r2SCAN+rVV10 predicts that the (100) surface of tetragonal Bi2OS2 (P4/nmm) (terminated by Bi2OS2 over Bi2OS2, from the bulk band edges) has an electron affinity of 4.08 eV. r2SCAN+rVV10 predicts that the (0001) surface of SrCa8Sb6 (R-3) (ending in 3 Ca over 3 Sb, from the bulk band edges) has an electron affinity of 1.77 eV. HSE06 gives Mg at an interstitial site in zinc-blende AsIn (F-43m) (remark: further charges may be stable) an E(2+/+) - E_VBM of 0.41 eV, an E_CBM - E(2+/+) of 0.01 eV, an E(+/0) - E_VBM of 0.43 eV and an E_CBM - E(+/0) of 0.00 eV. r²SCAN predicts that a random alloy of Cu2ZnSn0.125Ge0.875S4 (I-4) has a cell volume per atom of 18.7 A^3/atom. r2SCAN with HSE06 band edges gives antisite In on the La sublattice in orthorhombic InLaO4Sr (Pca2_1) (in the growth environment that most promotes this defect) a ΔHf (EF = E_VBM + Eg/2) of 0.93 eV. r²SCAN predicts that the (100) surface of A15 GaNb3 (terminated by half a plane of Nb over Nb2Ga) has an electron work function of 3.87 eV. r2SCAN+rVV10 gives the (103) surface of tetragonal Bi4Ca10O3 (I4/mmm) (terminated by CaO over Ca and Ca and, on the other side, terminated by Bi over Ca) a mean specific surface energy of 0.62 J m-2 and an isotropic part of the mean tensile surface stress of 1.0 N/m. r²SCAN predicts that a dilute Mn solute in tetragonal TaW7 (P4/mmm) (remark: it replaces Ta; with a chemical potential of -0.45 eV for the replaced atom) has a solution enthalpy referenced to the pure solute element of 0.82 eV. r2SCAN+rVV10 gives the (111) surface of rock-salt PbSe (Fm-3m) (ending in half a plane of Pb over Se, from the bulk band edges) a valence band maximum below the vacuum level of 4.00 eV. r²SCAN predicts that the (101) surface of monoclinic Ca3Ga2N4 (C2/c) (terminated by Ga over N) has an unoccupied surface-state position below the conduction band edge of 0.80 eV and an azimuthally averaged tensile surface stress of 0.9 N/m. r²SCAN predicts that the (011) surface of orthorhombic Ba3O7Sr4 (Immm) (terminated by half a plane of O over Sr, O, Sr, O and Ba) has an unoccupied surface-state position below the conduction band edge of 0.33 eV and an azimuthally averaged tensile surface stress of 0.3 N/m. r²SCAN predicts that the (114) surface of tetragonal CuGa3P2Se2 (P-4m2) (terminated by CuGa3P2Se2 over CuGa3P2Se2) has a surface energy σ of 0.66 J m-2. r²SCAN gives a neutral Cu vacancy in CuMgF5 (C2/c) (Cu-rich) a formation energy before relaxation of 10.00 eV and a net moment change of 1 Bohr magnetons. r2SCAN with HSE06 band edges gives a Cl substitutional on O in orthorhombic BaO5Ti2 (Pnma) (4c site (0.1, 0.25, 0.92)) (remark: further charges may be stable) a full width at half maximum of the emission band at 300 K for hole capture at charge 0 of 0.62 eV. PBE0 predicts that an Al substitutional on Hf complexed with a Sr substitutional on Hf in ferroelectric orthorhombic HfO2 has a metastable E(2+/+) - E_VBM of 0.80 eV. r²SCAN predicts that a dilute Ag solute in orthorhombic NSiTi3 (Cmcm) (remark: it replaces Si; with a chemical potential of -2.0 eV for the replaced atom) has a solution enthalpy referenced to the pure solute element of 0.61 eV.